DFT results

According to r²SCAN, the (211) surface of CuAl2-type Ta2Ni (I4/mcm) (ending in Ni over Ta) has a vertical relaxation of surface nickel (negative towards the centre of the slab) of -0.07 Å. At the r²SCAN level, La2Zn2O5(100) surface (Pnma, #62) (terminated by 2 O over O) shows a vertical relaxation of surface oxygen (negative towards the centre of the slab) of -0.15 Å. According to r²SCAN, the (103) surface of Ba3Sc2O7 (I4/mmm) (ending in half a plane of Ba over O) has a vertical relaxation of surface barium (negative towards the centre of the slab) of -0.25 Å. At the r2SCAN+U level, MnPO4·H2O(111) surface (C2/c, #15) (terminated by O over O) shows a vertical relaxation of surface oxygen (negative towards the centre of the slab) of -0.07 Å. According to r²SCAN, the (001) surface of Cu2FeSiSe4 (I-42m) (ending in half a plane of Cu over 2 Se) has a vertical relaxation of surface copper (negative towards the centre of the slab) of -1.26 Å. According to r²SCAN, ZnS(10-10) surface (P6_3mc, #186) (terminated by Zn5S5 over Zn6S6) has a vertical relaxation of surface sulfur (negative towards the centre of the slab) of 0.22 Å. According to r²SCAN, the (100) surface of GdNiIn2 (Cmcm) (ending in GdNiIn2 over GdNiIn2) has a vertical relaxation of surface gadolinium (negative towards the centre of the slab) of -0.11 Å, a vertical relaxation of surface nickel (negative towards the centre of the slab) of -0.17 Å and a vertical relaxation of surface indium (negative towards the centre of the slab) of 0.13 Å. According to r2SCAN+rVV10, Rb2PuO2Cl4(110) surface (C2/m, #12) (terminated by Cl over Rb) has a vertical relaxation of surface chlorine (negative towards the centre of the slab) of 0.07 Å. According to r2SCAN+rVV10, C4H7N8NaO3(001) surface (P-1, #2) (terminated by O over NaH) has a vertical relaxation of surface oxygen (negative towards the centre of the slab) of -0.06 Å. At the r²SCAN level, KBaPO4(001) surface (Pnma, #62) (terminated by Ba over 2 O) shows a vertical relaxation of surface barium (negative towards the centre of the slab) of -0.20 Å. At the r²SCAN level, γ0-Li2ZnSiO4(10-2) surface (terminated by Li over O) shows a vertical relaxation of surface lithium (negative towards the centre of the slab) of -0.49 Å. According to r²SCAN, α-Na3PS4(100) surface (terminated by S over S and Na3P) has a vertical relaxation of surface sulfur (negative towards the centre of the slab) of -0.03 Å. According to r²SCAN, Ca2AuSi2(20-1) surface (C2/m, #12) (terminated by Si over Ca) has a vertical relaxation of surface silicon (negative towards the centre of the slab) of -0.49 Å. At the r²SCAN level, the (010) surface of TiSnO4 (Cmmm) (ending in O over TiSnO2) shows a vertical relaxation of surface oxygen (negative towards the centre of the slab) of -0.01 Å. At the r²SCAN level, K2PbCr2O8(0001) surface (R-3m, #166) (terminated by K over 3 O) shows a vertical relaxation of surface potassium (negative towards the centre of the slab) of -0.12 Å. According to r2SCAN+U, 2H-AgFeO2(10-11) surface (P6_3/mmc, #194) (terminated by a half-occupied layer of Fe over O) has a vertical relaxation of surface iron (negative towards the centre of the slab) of -0.41 Å. According to r²SCAN, Y2Mo4O15(011) surface (P2_1/c, #14) (terminated by O over 2 O) has a vertical relaxation of surface oxygen (negative towards the centre of the slab) of -0.02 Å. At the r²SCAN level, CaZn2Si2(001) surface (I4/mmm, #139) (terminated by a half-occupied layer of Ca over Si) shows a vertical relaxation of surface calcium (negative towards the centre of the slab) of -0.12 Å. According to r2SCAN+rVV10, MoSbOF9(10-2) surface (P2_1/c, #14) (terminated by F over F) has a vertical relaxation of surface fluorine (negative towards the centre of the slab) of 0.01 Å. According to r²SCAN, shandite Co3In2S2(0001) surface (terminated by a half-occupied layer of In over S) has a vertical relaxation of surface indium (negative towards the centre of the slab) of 0.04 Å. At the r²SCAN level, the (100) surface of Rb2GeB4O9 (P21) (ending in O over O) shows a vertical relaxation of surface oxygen (negative towards the centre of the slab) of 0.01 Å. According to r²SCAN, Ga2AlN3(010) surface (Imm2, #44) (terminated by GaN over AlN) has a vertical relaxation of surface nitrogen (negative towards the centre of the slab) of 0.00 Å and a vertical relaxation of surface gallium (negative towards the centre of the slab) of -0.21 Å. According to r2SCAN+rVV10, CsCl-type SnTe(111) surface (terminated by a half-occupied layer of Sn over Te) has a vertical relaxation of surface tin (negative towards the centre of the slab) of -0.19 Å. At the r2SCAN+U level, the (10-10) surface of Zn2Mo3O8 (P63mc) (ending in 2 O over Zn2O2) shows a vertical relaxation of surface oxygen (negative towards the centre of the slab) of -0.06 Å. At the r2SCAN+rVV10 level, the (101) surface of TlCl2 (I41/a) (ending in TlCl over Cl) shows a vertical relaxation of surface chlorine (negative towards the centre of the slab) of 0.09 Å and a vertical relaxation of surface thallium (negative towards the centre of the slab) of -0.21 Å. At the r²SCAN level, tetragonal ZnP2(101) surface (terminated by Zn (out of ZnP) over P (out of ZnP) and P) shows a vertical relaxation of surface zinc (negative towards the centre of the slab) of -1.28 Å. According to r²SCAN, β-ZnC2O4(010) surface (terminated by 2 O over C) has a vertical relaxation of surface oxygen (negative towards the centre of the slab) of 0.03 Å. At the r²SCAN level, the (100) surface of TbVB4 (Pbam) (ending in B (out of TbVB2) over B, TbVB (out of TbVB2) and B) shows a vertical relaxation of surface boron (negative towards the centre of the slab) of -0.26 Å. According to r2SCAN+rVV10, the (110) surface of Rb2PtAs2 (Cmcm) (ending in Rb over As and Rb) (remark: The ionisation energy lies outside the usual range, so it may be wrong) has a vertical relaxation of surface rubidium (negative towards the centre of the slab) of -0.21 Å. According to r²SCAN, the (100) surface of GdRh2 (Fd-3m) (ending in half a plane of Rh over Gd) has a vertical relaxation of surface rhodium (negative towards the centre of the slab) of -0.20 Å. According to r²SCAN, BaPtO3(21-30) surface (P6_3mc, #186) (terminated by O over O, Ba and O) has a vertical relaxation of surface oxygen (negative towards the centre of the slab) of -0.13 Å. At the r²SCAN level, the (010) surface of Bi2NiCoO6 (P21/c) (ending in O over O and Bi) shows a vertical relaxation of surface oxygen (negative towards the centre of the slab) of -0.37 Å.